- freestanding (101)-oriented Hf0.5Zr0.5O2 thin film 6 cation layers thick, cut from the ferroelectric orthorhombic Pca2_1 phase, c-axis polarization, plane-by-plane Hf/Zr alternation, 1×2 surface supercell, 1 extra O²⁻ on the positive surface and as many missing from the negative surface per 74 Å²: r²SCAN+rVV10 (remark: not checked against measurements) electron potential energy in vacuum outside the positive polar surface minus that outside the negative one 0.35 eV